* In8TeSSe6 (Cm): r²SCAN calculated minimum vertical band gap 0.834 eV
* alpha-Pt2Si, biaxial ε∥ = +1.6%, (110) plane: PET-MAD-S 1.6 (machine-learned potential) (remark: doubtful) lowest zone-centre optic mode frequency (negative when imaginary) 137.9 cm⁻¹
* ordered Hf0.5Zr0.5Se2 (No. 11), -3% [100] uniaxial strain: r²SCAN a 7.127 angstrom, unit cell dimension b 3.991 angstrom, unit-cell parameter c 10.09 angstrom, ρ_calc 7.019 g/cm3, ⟨dNN⟩ 2.671 angstrom, shortest Se–X distance (X in the first shell) 2.626 angstrom
* AuIn4Sb5 (No. 8): LDA volume 32.8 A^3/atom
* GaLaSb2 (No. 20): r²SCAN calculated band gap 0.00 eV
* ordered Sn0.25Si0.75O2 (No. 10), biaxial ε∥ = -1.6%, (001) plane: MACE-MPA-0 (machine-learned potential) volume 9.0 A^3/atom
* ordered Mg0.5Zn0.5Ge2O5 (No. 38): PBE a 9.908 angstrom, unit cell dimension b 3.644 angstrom, unit-cell parameter c 9.842 angstrom, ρ_calc 5.048 g/cm3, ⟨dNN⟩ 1.886 angstrom
* Au3Al (Pm-3m): PBEsol ρ_calc 15.57 g/cm3, ⟨dNN⟩ 2.856 angstrom, a 4.039 angstrom, average of the 12 shortest interatomic distances from the Al site 2.856 angstrom
* Ge3PbSi2 (No. 156): PBEsol N(E) within ~0.2 eV of EF 0.162 states/eV per atom
* W2Mo (P-3m1), -0.75% biaxial strain in the (0001) plane: PBEsol volume 15.4 A^3/atom
* ordered Cd0.5Zn0.5Se0.25S0.25Te0.5 (No. 156): Stillinger-Weber (force field) lowest zone-centre optic mode frequency (negative when imaginary) 45.22 cm⁻¹
* C2Mn6PbZn (No. 123), lattice parameters set to Mn6ZnGaC2 values: PBE N(E) within ~0.2 eV of EF 0.713 states/eV per atom, near-EF spin polarization -33.68 %, maximum local spin moment 1.413 μB